Calculated properties

According to r2SCAN, Y impurity at the bcc-Mo Σ11(332)[1-10] STGB (one solute atom per 0.93 nm²) (remark: only its sign was checked against measurements) has a solute-induced change in the work of separation per solute atom in the Rice-Wang model, lowest-energy site on either fracture surface (negative = embrittling) of -1.98 eV and a solute-induced change in work of separation, with the solute at its most stable site on either fracture surface of -0.34 J/m². According to r2SCAN, Mg on the Co site at the CSL interface between Si-terminated CoSi2(111) and Ta-terminated TaN(0001) in the WC structure (one solute atom per 0.86 nm², matched at 7:12 surface cells, rotated by 10.9°, TaN strained by -2.2% and -2.2%) (remark: this method missed its lab check; an idealized interface, with no sites tried inside the TaN; the conductor would break within itself first) has an effect of solute on work of separation, per solute atom, Rice-Wang (positive = cohesion-enhancing, negative = embrittling), CoSi2-side fracture surface carrying the solute of -1.35 eV and a solute-induced change in the work of separation per unit area, with the solute left on the CoSi2 fracture surface of -0.25 J/m². At the r2SCAN level, Zn substitution for Ni at the (011) TB in MnP-type NiSi (one solute atom per 0.66 nm²) (remark: not checked against measurements) shows a solute-induced change in the work of separation per solute atom in the Rice-Wang model, lowest-energy site on either fracture surface (negative = embrittling) of -0.67 eV, a solute-induced change in work of separation, with the solute at its most stable site on either fracture surface of -0.16 J/m² and a FS segregation energy of the solute from a substitutional site in bulk NiSi, minimum-energy site on either fracture surface (negative = bound) of -1.26 eV. At the PBEsol level, Co substituting for Ti at the (113) twin boundary in C54 TiSi2 (one solute atom per 0.72 nm², with a the shortest axis and c the longest) (remark: not checked against measurements; the fracture surfaces are metastable) shows a solute-induced change in the work of separation per solute atom in the Rice-Wang model, lowest-energy site on either fracture surface (negative = embrittling) of -0.03 eV. According to RPBE, Ar impurity in the Σ17 (410)/[001] symmetrical tilt grain boundary of fcc Cu (one solute atom per 0.79 nm²) (remark: only its sign in r2SCAN was checked against measurements) has a solute-induced change in the work of separation per solute atom in the Rice-Wang model, lowest-energy site on either fracture surface (negative = embrittling) of -3.90 eV. At the r2SCAN level, B solute at the coincidence interface between Ru(0001) and Ti(0001) (one solute atom per 1.01 nm², matched at 16:13 surface cells, rotated by 13.9°, Ti strained by 2.2% and 2.2%) (remark: this method missed its lab check; an idealized interface, with no sites tried inside the Ti; the conductor would break within itself first) shows a Rice-Wang change in work of separation per solute atom, solute on the Ru fracture surface (negative if embrittling) of 0.34 eV and a change in work of separation per unit area (solute on the Ru fracture surface) of 0.05 J/m². At the PBEsol level, Co at the Ir(111)/TiN(001) coincidence interface (one solute atom per 1.02 nm², matched at 16:11 surface cells, rotated by 4.3°, TiN strained by 3.6% and 0.3%) (remark: the same calculation in r2SCAN missed its lab check; an idealized interface, with no sites tried inside the TiN) shows an effect of solute on work of separation, per solute atom, Rice-Wang (positive = cohesion-enhancing, negative = embrittling), TiN-side fracture surface carrying the solute of 2.97 eV. According to PBEsol, P substituting for Al at the coincidence interface of Al3Sc(111) with N-terminated WC-type TaN(0001) (one solute atom per 0.87 nm², matched at 1:4 surface cells, rotated by 0°, TaN strained by -1.6% and -1.6%) (remark: the same calculation in r2SCAN missed its lab check; an idealized interface, with no sites tried inside the TaN; the conductor would break within itself first; the fracture surfaces are metastable) has an effect of solute on work of separation, per solute atom, Rice-Wang (positive = cohesion-enhancing, negative = embrittling), Al3Sc-side fracture surface carrying the solute of -0.92 eV.